Calculated properties

| compound | symmetry | system | method | remark | result | experimental value |
|---|---|---|---|---|---|---|
| zinc-blende AlAs | F-43m | (110) surface, 10.0 Å film | HSEsol | - | ionization potential (IP) 5.85 eV | AlAs (F-43m): ionisation energy 6 eV |
| monoclinic ScNbP2Br2 | Pm | 2D form, 2 layers thick | HSE03 | doubtful | CBM depth below vacuum 4.63 eV | - |